Computed values

* rhombohedral Ca2Pd3Ge (space group R-3m), DFT-r2SCAN optimised crystal structure: r²SCAN + Boltzmann transport with a constant mean free path (remark: this method missed its lab check; the bands' parts of the mean Hall coefficient nearly cancel, so unequal scattering could change even its sign) apparent carrier density 1/(e·abs(⟨RH⟩)) at 295 K 2.70 ×10²² cm⁻³, Hall mobility at 295 K divided by the mean free path in nm 1.12 cm²/(V s)
* product complex of the gas-phase silylation MoCp(CO)2(NO) + SiH4 → Mo(SiH3)(CO)2(NO) + CpH, multiplicity: singlet: ωB97X-D3(BJ) S_rel (298 K, 1 bar, separated reactants as zero) -158.2 J/(mol K), additional inter-reactant C–Si bond distance 2.62 Å, Mayer bond order of the additional C–Si bond between the two reactants 0.29, Hirshfeld charge of the first reactant fragment 0.05 e
* gas-phase reaction [Cd(OtBu)2]2 → 2 Cd(OtBu)2: a collision-limit estimate on PBE0-D3(BJ) (remark: not checked against measurements) log10 k∞ (s⁻¹), upper bound, 200 °C 3.0, log10 k∞ (s⁻¹), upper bound, 300 °C 6.1, log10 k∞ (s⁻¹), upper bound, 400 °C 8.3
* SiO2(101) (α-cristobalite, 4.9 single silanols/nm²), band of the O-H stretch of OH bonded to Hf (the highest in wavenumber of 3 such; one mode per cell) at the reacting site before the step Hf-O-H* + ZrCl4 → Hf-O-ZrCl3* + HCl (earlier: HfCl4 binds at O-H and loses Cl as HCl, then H2O replaces the grafted group's Cl with OH, releasing HCl (three times)), lateral cell size 1.6 nm²: DFT-PBEsol (remark: not checked against measurements; rough, from few k-points) infrared band strength per cell, summed over the two in-plane axes 78 km/mol
* orthorhombic nickel monosilicide (space group Pnma), interstitial gold atom (Au_i): DFT-r2SCAN (remark: not checked against measurements; it pushes an atom of Ni off its site) dissolution energy of Au, referenced to bulk Au 2.28 eV
* monoclinic hafnia, arsenic atom occupying an oxygen lattice site (As_O), at the O site with 3 Hf neighbors (average distance 2.08 Å), spin moment 0 μB in the +7 charge state and 1 μB in the +6 charge state: HISS (remark: it has rearranged away from the named sites; one charge is never the lowest (negative U); an unsure charge correction; such values missed their lab check) vertical emission energy for radiative electron capture at charge state +7 1.31 eV, E_abs for electron photoemission to the conduction band from q = +6 (vertical) 6.31 eV
* Se at the Σ5 (210)[001] symmetric tilt grain boundary in fcc Cu, one solute atom per 0.86 nm²: DFT-r2SCAN (remark: not checked against measurements) segregation energy to the free surface, referenced to a substitutional solute in bulk Cu, most favourable site on either fracture surface (negative favours segregation) -2.89 eV
* hydroxylated monoclinic ZrO2(-111), with 4.5 bridging OH per nm², reaction O-H* + Hf(NMe2)4 → O-Hf(NMe2)3* + HNMe2 (Hf(NMe2)4 = tetrakis(dimethylamido)hafnium) at a full inhibitor layer of (dimethylamino)trimethylsilane (bound by SiMe3(NMe2) + H* → SiC3H9* + C2H7N; 3.0 per nm²), 1.33 nm² cell, gas at 10 Pa: transition-state theory on HSE06-D3(BJ)//r²SCAN+rVV10 (remark: not checked against measurements; from a constrained structure, not a true saddle; the final products' energy is unknown; with estimated vibrations) log10(r_net / s⁻¹) per site at 150 °C, competing reactions neglected -45.6, log10(r_net / s⁻¹) per site at 250 °C, competing reactions neglected -38.5, log10(r_net / s⁻¹) per site at 350 °C, competing reactions neglected -33.6
* 4H-silicon carbide, carbon–vacancy complex (C_Si–V_Si), 4H polytype, charge -2, spin 1, on the hexagonal site of Si and the quasi-cubic site of Si, about C1 symmetry, nucleus: C with 1 C at 1.57 Å and 2 Si at 1.89 Å, with the most spin: PBEsol on HSE06 geometries carbon-13 contact hyperfine coupling 44.4 MHz, anisotropic ¹³C HFC A_aniso (A∥ = A_iso + 2A_aniso) 28.2 MHz, net spin within the atom's Voronoi cell 0.628 electrons
* gas-phase reaction SiMe3(CH2tBu) → SiMe3 + CH2tBu: CCSD(T)//PBE0-D3(BJ) DH_298 (bond dissociation enthalpy) 367.7 kJ/mol
* the gas-phase addition MoOF4 + CH3OH → Mo(CH3O)(OH)F4: r²SCAN-D4//ωB97X-D3(BJ) (remark: not checked against measurements) molar reaction enthalpy ΔrH at T = 298 K -24.8 kJ/mol
* a free-standing (001) film of 6 cation layers cut from brookite (Pbca) TiO2, indexed on a 9.2 × 5.4 × 5.1 Å cell, with 1 NH3 taken up on each face per 50 Å² cell: r²SCAN+rVV10 (remark: not checked against measurements) γ_surf (mean of both faces, relative to the crystal and free NH3 at 0 K) 0.99 J/m2